Relaxed structures from a DFT study of interstitial H near the interface of orthorhombic HfO2(100) on amorphous Al2O3

They can include metastable forms and reference structures, such as a clean host or a free molecule. Learned potentials proposed many of the starting structures, and made any amorphous part.

A periodic cell (Al54HHf50O181, charge -1), relaxed in HSE06:
286
Lattice="11.2608 0 0 0.0512 11.2991 0 0 0 24.4026" pbc="T T T"
O 6.184 1.571 0.103
O 1.37 3.409 0.144
O 7.073 3.947 0.058
O 3.631 8.15 0.107
O 4.478 10.728 0.083
O 4.667 4.47 0.241
O 8.552 6.1 0.164
O 7.428 8.713 0.154
O 10.066 10.112 0.401
O 8.923 2.196 0.468
O 1.822 10.998 0.529
O 11.081 6.36 0.554
Hf 6.392 11.035 0.942
Hf 4.13 6.369 1.05
Hf 1.897 1.683 1.124
Hf 8.827 4.253 1.13
Hf 11.008 8.269 1.076
Hf 1.089 5.043 1.431
Hf 3.208 9.689 1.446
Hf 5.522 3.021 1.466
Hf 7.511 7.207 1.511
Hf 9.836 0.646 1.557
O 3.76 1.805 1.816
O 10.602 3.99 2.047
O 1.477 8.526 2.016
O 8.133 10.925 1.966
O 5.896 6.178 2.232
O 9.444 7.928 2.39
O 5.069 10.176 2.448
O 0.435 1.167 2.484
O 2.819 5.626 2.519
O 7.295 3.417 2.551
O 6.036 1.209 2.697
O 3.824 7.981 2.713
O 1.639 3.384 2.766
O 8.343 5.662 2.776
O 10.505 10.317 2.883
O 0.408 6.298 3.148
O 7.087 8.523 3.115
O 2.646 10.868 3.133
O 9.367 1.787 3.221
O 4.885 3.932 3.224
Hf 4.324 0.633 3.707
Hf 8.775 9.638 3.692
Hf 11.108 2.894 3.765
Hf 6.578 5.117 3.847
Hf 2.085 7.407 3.754
Hf 7.528 1.841 4.076
Hf 3.072 4.083 4.113
Hf 9.855 6.354 4.07
Hf 5.299 8.623 4.077
Hf 0.799 10.865 4.101
O 3.173 2.014 4.625
O 0.934 8.824 4.632
O 7.704 11.078 4.633
O 9.966 4.324 4.656
O 5.428 6.589 4.689
O 0.151 1.307 5.118
O 2.412 5.833 5.11
O 9.185 8.099 5.07
O 4.679 10.372 5.102
O 6.911 3.543 5.169
O 8.065 5.824 5.348
O 5.781 1.303 5.356
O 1.314 3.552 5.384
O 3.541 8.11 5.351
O 10.344 10.346 5.439
O 8.797 2.037 5.828
O 4.318 4.297 5.837
O 11.067 6.565 5.817
O 6.583 8.84 5.801
O 2.079 11.066 5.837
Hf 1.94 1.797 6.39
Hf 8.711 4.084 6.39
Hf 4.205 6.361 6.385
Hf 10.964 8.612 6.391
Hf 6.485 10.871 6.377
Hf 9.942 0.63 6.726
Hf 5.466 2.874 6.737
Hf 0.961 5.14 6.714
Hf 7.733 7.406 6.698
Hf 3.25 9.673 6.731
O 6.056 6.245 7.232
O 3.758 1.716 7.297
O 10.535 3.975 7.287
O 1.529 8.563 7.278
O 8.281 10.796 7.31
O 0.469 1.133 7.724
O 7.241 3.416 7.731
O 2.729 5.668 7.681
O 9.501 7.941 7.744
O 5.043 10.188 7.779
O 8.424 5.66 7.945
O 6.117 1.159 8.018
O 1.607 3.399 8.039
O 3.896 7.936 7.963
O 10.616 10.178 8.021
O 0.395 6.276 8.439
O 7.166 8.498 8.438
O 9.381 1.77 8.483
O 4.89 3.979 8.473
O 2.697 10.766 8.499
Hf 4.368 0.595 9.038
Hf 11.072 2.877 9.036
Hf 6.616 5.142 8.977
Hf 2.123 7.376 8.983
Hf 8.833 9.683 9.059
Hf 9.853 6.364 9.338
Hf 0.834 10.787 9.31
Hf 7.58 1.84 9.406
Hf 3.091 4.014 9.365
Hf 5.38 8.563 9.382
O 5.376 6.524 9.786
O 3.175 1.976 9.928
O 0.939 8.78 9.907
O 9.989 4.334 9.96
O 7.692 11.118 9.964
O 2.487 5.762 10.198
O 0.187 1.226 10.283
O 7.011 3.588 10.302
O 9.27 8.1 10.393
O 8.031 5.876 10.503
O 4.738 10.326 10.484
O 3.538 8.064 10.612
O 10.276 10.399 10.62
O 5.715 1.351 10.694
O 1.296 3.526 10.746
O 6.745 8.865 10.995
O 11.076 6.588 11.138
O 8.826 2.001 11.171
O 4.379 4.233 11.183
O 2.097 10.929 11.174
Hf 1.837 1.615 11.508
Hf 8.577 4.14 11.617
Hf 4.125 6.273 11.56
Hf 11 8.706 11.642
Hf 6.503 10.822 11.685
Hf 7.864 7.392 11.947
Hf 0.774 5.1 12.017
Hf 3.376 9.539 12.07
Hf 9.951 0.609 12.181
Hf 5.278 2.728 12.213
O 5.898 6.806 12.31
O 10.38 4.06 12.626
O 3.374 1.984 12.738
O 2.502 5.813 12.704
O 1.527 8.51 12.691
O 8.395 10.613 12.7
O 0.376 1.625 12.929
O 7.063 3.369 12.925
O 8.267 5.664 13.044
O 9.659 8.039 13.131
O 11.062 10.296 13.094
O 6.087 0.919 13.189
O 5.196 9.796 13.161
O 3.806 7.725 13.366
O 7.35 8.201 13.811
O 9.379 1.946 13.923
Al 2.123 7.123 13.924
Al 5.597 7.766 13.851
O 2.846 10.406 13.87
Al 10.912 2.976 13.95
O 1.337 3.844 13.966
O 0.366 6.271 13.963
O 4.376 3.776 14.128
Al 8.668 9.409 14.073
Al 2.851 2.884 14.19
Al 1.184 9.875 14.157
Al 7.855 2.704 14.33
Al 7.611 5.735 14.678
O 5.855 6.064 14.747
Al 6.363 0.293 14.803
Al 10.303 7.243 14.844
Al 4.183 9.901 14.965
Al 4.394 5.172 15.16
O 1.523 8.355 15.192
O 7.749 10.484 15.241
O 2.69 5.858 15.336
O 7.985 4.129 15.378
Al 0.851 5.124 15.419
O 9.981 9.002 15.402
O 6.951 1.776 15.471
O 2.418 1.976 15.517
O 10.696 3.94 15.546
O 5.234 8.487 15.453
O 0.761 10.909 15.62
O 8.814 6.586 15.681
O 5.043 11.247 15.796
H 11.182 6.586 16.147
Al 1.684 0.838 16.487
O 3.185 9.865 16.48
Al 9.273 4.009 16.601
Al 10.952 9.91 16.567
O 4.402 4.853 16.911
Al 2.157 8.546 16.867
Al 8.174 10.253 16.93
Al 6.076 8.098 16.954
Al 7.284 1.963 17.157
O 9.031 2.332 17.215
O 1.216 5.047 17.293
O 7.809 8.586 17.316
O 6.588 6.418 17.375
O 9.771 10.872 17.431
Al 2.903 5.602 17.494
Al 4.314 10.901 17.466
Al 8.498 6.834 17.571
O 0.496 1.382 17.712
O 3.052 7.335 17.74
O 7.268 0.281 17.756
O 0.683 9.082 17.773
O 2.789 0.591 17.861
O 6.404 3.187 17.879
Al 5.899 4.821 17.863
O 5.305 9.352 17.896
O 8.898 5.053 17.962
Al 10.087 1.232 18.118
O 10.206 7.081 18.382
Al 0.212 5.806 18.561
O 5.021 0.186 19.041
Al 1.64 1.085 19.152
O 3.122 5.34 19.313
Al 11.289 8.287 19.302
Al 6.884 0.084 19.475
O 1.202 6.959 19.464
O 5.8 4.906 19.634
Al 4.968 9.235 19.593
O 10.118 2.09 19.708
O 1.652 2.836 19.728
O 7.837 6.781 19.668
Al 3.031 7.234 19.73
O 10.779 4.712 19.766
O 3.185 9.185 19.81
Al 8.997 5.165 19.92
O 4.935 7.483 19.851
O 0.523 11.156 19.963
O 8.691 0.163 20.093
O 9.769 8.919 20.11
Al 3.02 3.877 20.238
O 6.755 1.642 20.313
O 4.409 2.821 20.319
O 8.085 3.728 20.337
Al 6.194 6.418 20.327
Al 4.415 1.072 20.429
Al 0.051 3.174 20.371
O 6.436 9.935 20.371
O 2.734 0.562 20.511
Al 6.231 3.376 20.465
Al 8.539 1.978 20.613
Al 2.036 10.208 20.732
Al 10.205 10.584 20.659
Al 8.744 7.715 20.907
O 0.794 8.906 20.957
O 9.307 6.149 21.518
O 3.026 7.161 21.791
O 2.472 4.303 21.92
O 4.987 0.316 21.953
O 0.188 2.746 22.082
O 6.362 6.223 22.056
O 7.815 8.626 22.084
Al 6.293 10.288 22.109
O 6.19 3.496 22.28
O 8.691 2.049 22.378
Al 0.231 8.15 22.434
O 2.799 10.074 22.385
O 10.293 10.487 22.408
O 0.445 6.392 22.451
O 5.307 8.858 22.531
Al 2.098 5.915 22.636
Al 3.595 8.529 22.785
Al 1.76 2.98 22.883
Al 3.626 0.157 23.098
Al 6.586 7.741 23.103
Al 10 6.04 23.301
O 9.917 7.99 23.312
O 2.719 1.62 23.379
Al 7.267 2.476 23.397
Al 10.126 2.488 23.392
Al 6.011 4.956 23.398
Al 8.825 9.545 23.442
O 7.417 10.837 23.371
O 9.943 4.24 23.716
O 0.912 8.971 23.804
Al 0.28 10.684 23.819
O 11.108 1.139 24.212
O 5.897 6.653 24.314
O 2.418 5.831 24.359

A periodic cell (Al54Hf50O181), relaxed in r2SCAN:
285
Lattice="11.2608 0 0 0.0512 11.2991 0 0 0 24.4026" pbc="T T T"
O 6.183 1.567 0.108
O 7.074 3.951 0.063
O 3.635 8.157 0.1
O 4.491 10.723 0.086
O 1.387 3.426 0.15
O 4.658 4.464 0.24
O 8.551 6.114 0.163
O 7.413 8.735 0.164
O 10.068 10.127 0.391
O 8.915 2.193 0.46
O 1.835 11.004 0.531
O 11.082 6.38 0.557
Hf 6.402 11.026 0.947
Hf 4.127 6.373 1.046
Hf 1.898 1.694 1.131
Hf 8.824 4.263 1.131
Hf 11.009 8.295 1.09
Hf 1.087 5.052 1.43
Hf 3.216 9.689 1.447
Hf 5.52 3.019 1.463
Hf 7.504 7.212 1.514
Hf 9.836 0.651 1.553
O 3.762 1.795 1.82
O 10.6 3.981 2.043
O 1.486 8.515 2.016
O 8.144 10.915 1.972
O 5.895 6.161 2.229
O 9.44 7.921 2.387
O 0.435 1.157 2.486
O 2.822 5.617 2.52
O 5.076 10.164 2.453
O 7.299 3.406 2.554
O 6.04 1.196 2.695
O 3.83 7.967 2.712
O 1.639 3.375 2.766
O 8.343 5.657 2.777
O 10.526 10.284 2.86
O 7.089 8.511 3.131
O 2.647 10.85 3.143
O 9.365 1.769 3.23
O 4.883 3.914 3.236
O 0.406 6.282 3.161
Hf 4.326 0.627 3.707
Hf 8.789 9.633 3.693
Hf 11.107 2.889 3.766
Hf 6.578 5.108 3.846
Hf 2.089 7.398 3.756
Hf 7.521 1.833 4.072
Hf 3.067 4.073 4.11
Hf 9.852 6.343 4.069
Hf 5.298 8.614 4.076
Hf 0.8 10.856 4.092
O 3.154 1.996 4.62
O 0.923 8.805 4.632
O 7.69 11.061 4.63
O 9.948 4.305 4.656
O 5.417 6.567 4.693
O 0.137 1.291 5.119
O 2.401 5.82 5.12
O 9.174 8.082 5.071
O 4.667 10.359 5.105
O 6.898 3.533 5.182
O 5.764 1.294 5.349
O 1.296 3.539 5.381
O 8.051 5.81 5.358
O 3.529 8.093 5.352
O 10.317 10.33 5.417
O 8.778 2.019 5.84
O 11.052 6.542 5.831
O 6.566 8.816 5.816
O 2.059 11.041 5.847
O 4.298 4.272 5.855
Hf 1.934 1.783 6.383
Hf 8.701 4.071 6.395
Hf 4.197 6.344 6.385
Hf 10.953 8.598 6.381
Hf 6.475 10.859 6.369
Hf 9.931 0.612 6.712
Hf 5.466 2.857 6.735
Hf 0.954 5.121 6.712
Hf 7.722 7.39 6.699
Hf 3.242 9.654 6.725
O 6.041 6.216 7.246
O 3.755 1.685 7.286
O 10.523 3.949 7.291
O 1.518 8.528 7.279
O 8.273 10.758 7.298
O 0.46 1.105 7.724
O 2.728 5.634 7.701
O 9.492 7.918 7.744
O 7.241 3.395 7.761
O 5.039 10.158 7.781
O 6.121 1.133 8.005
O 1.602 3.365 8.024
O 8.414 5.638 7.964
O 3.885 7.909 7.968
O 10.611 10.149 8.002
O 9.368 1.735 8.489
O 4.887 3.944 8.49
O 0.382 6.245 8.456
O 7.15 8.46 8.46
O 2.688 10.736 8.502
Hf 4.369 0.568 9.02
Hf 11.061 2.843 9.023
Hf 6.593 5.129 8.992
Hf 2.113 7.351 8.982
Hf 8.819 9.669 9.047
Hf 3.079 3.993 9.345
Hf 9.838 6.357 9.333
Hf 0.821 10.766 9.282
Hf 7.563 1.837 9.406
Hf 5.36 8.538 9.382
O 5.332 6.491 9.811
O 3.167 1.943 9.906
O 0.92 8.749 9.899
O 10.007 4.323 9.979
O 7.675 11.104 9.951
O 2.417 5.716 10.223
O 0.172 1.187 10.289
O 6.946 3.569 10.358
O 9.249 8.083 10.391
O 8.011 5.851 10.517
O 4.71 10.299 10.486
O 3.494 8.03 10.629
O 10.255 10.38 10.596
O 5.7 1.328 10.672
O 1.287 3.457 10.693
O 6.714 8.844 11.008
O 8.822 2.014 11.162
O 4.312 4.223 11.209
O 11.048 6.574 11.183
O 2.075 10.87 11.178
Hf 1.866 1.55 11.49
Hf 8.583 4.142 11.629
Hf 4.072 6.256 11.598
Hf 11.004 8.705 11.618
Hf 6.482 10.816 11.671
Hf 0.786 5.021 11.884
Hf 7.833 7.381 11.935
Hf 9.965 0.604 12.137
Hf 3.373 9.512 12.084
Hf 5.326 2.739 12.17
O 5.874 6.769 12.326
O 10.392 4.07 12.642
O 3.404 1.944 12.713
O 2.352 5.888 12.711
O 8.381 10.626 12.659
O 1.48 8.493 12.758
O 0.401 1.609 12.907
O 7.083 3.393 12.953
O 8.307 5.681 13.077
O 9.632 8.051 13.09
O 11.041 10.3 13.082
O 6.096 0.931 13.166
O 5.185 9.787 13.166
O 3.796 7.684 13.388
O 7.349 8.21 13.815
O 9.393 1.917 13.9
Al 10.928 2.932 13.93
O 1.361 3.846 13.873
Al 5.596 7.746 13.87
O 2.841 10.411 13.868
Al 2.095 7.133 14.012
Al 8.635 9.471 14.039
Al 2.88 2.86 14.143
O 4.404 3.757 14.101
Al 1.173 9.882 14.159
Al 7.893 2.701 14.337
O 0.307 6.328 14.423
Al 7.654 5.694 14.716
Al 10.134 7.317 14.691
Al 6.361 0.331 14.79
O 5.904 6.041 14.774
Al 4.184 9.925 14.974
Al 4.454 5.124 15.17
O 7.74 10.511 15.224
O 2.746 5.79 15.329
O 1.571 8.392 15.259
O 8.077 4.106 15.407
Al 0.966 4.928 15.374
O 9.99 9.007 15.364
O 6.952 1.806 15.469
O 2.323 2.093 15.525
O 5.214 8.482 15.462
O 10.775 3.821 15.576
O 0.751 10.944 15.599
O 8.887 6.567 15.704
O 5.038 11.293 15.776
Al 1.641 0.894 16.49
O 3.2 9.938 16.498
Al 10.951 9.931 16.551
Al 9.349 3.938 16.655
O 4.408 4.838 16.924
Al 2.196 8.621 16.915
Al 8.149 10.253 16.92
Al 6.061 8.096 16.967
Al 7.287 1.968 17.16
O 1.146 5.232 17.198
O 9.032 2.29 17.286
O 7.804 8.578 17.285
Al 2.906 5.655 17.438
O 6.606 6.406 17.379
O 9.747 10.841 17.416
Al 4.324 10.971 17.465
Al 8.512 6.843 17.59
O 7.222 0.277 17.724
O 0.446 1.364 17.735
O 3.098 7.376 17.726
O 2.799 0.686 17.84
O 0.709 9.158 17.782
O 6.412 3.19 17.901
Al 5.895 4.821 17.884
O 5.323 9.393 17.886
O 8.975 5.057 17.972
Al 10.044 1.157 18.246
O 10.258 7.154 18.258
Al 0.209 5.863 18.572
O 5.016 0.208 19.058
Al 1.632 1.127 19.143
O 3.098 5.366 19.266
Al 0.039 8.344 19.28
Al 6.891 0.114 19.451
O 1.214 7.018 19.45
O 7.875 6.793 19.648
Al 4.988 9.277 19.585
O 1.669 2.885 19.698
O 5.788 4.924 19.651
Al 3.05 7.262 19.722
O 10.158 2.178 19.752
O 10.815 4.785 19.8
O 4.963 7.516 19.834
O 3.195 9.218 19.799
O 8.787 0.229 19.93
Al 9.014 5.173 19.944
O 0.517 11.182 19.949
O 9.762 8.93 20.094
Al 3.046 3.909 20.214
O 6.798 1.647 20.323
O 4.424 2.836 20.308
O 8.08 3.76 20.342
Al 6.214 6.44 20.321
Al 4.399 1.091 20.441
Al 0.095 3.241 20.398
O 6.479 9.966 20.361
O 2.718 0.597 20.508
Al 6.237 3.383 20.474
Al 8.573 2.03 20.608
Al 2.04 10.238 20.731
Al 10.222 10.593 20.653
Al 8.752 7.731 20.924
O 0.785 8.945 20.959
O 9.303 6.158 21.53
O 3.034 7.183 21.771
O 2.51 4.327 21.907
O 4.99 0.33 21.951
O 6.377 6.234 22.05
O 0.231 2.784 22.099
O 7.811 8.643 22.086
Al 6.302 10.308 22.104
O 6.2 3.489 22.285
O 8.718 2.055 22.371
O 0.454 6.396 22.441
Al 0.245 8.154 22.432
O 2.802 10.098 22.383
O 10.272 10.525 22.399
O 5.309 8.877 22.514
Al 2.113 5.933 22.626
Al 3.598 8.549 22.78
Al 1.806 3.01 22.893
Al 3.639 0.17 23.114
Al 6.579 7.754 23.103
Al 10.005 6.053 23.309
O 9.919 8.006 23.291
O 2.748 1.64 23.389
Al 7.291 2.464 23.412
Al 10.152 2.5 23.387
Al 6.012 4.954 23.394
Al 8.83 9.566 23.44
O 7.432 10.862 23.362
O 9.95 4.251 23.721
O 0.917 8.985 23.8
Al 0.29 10.701 23.814
O 11.125 1.155 24.213
O 5.89 6.657 24.309
O 2.416 5.847 24.353
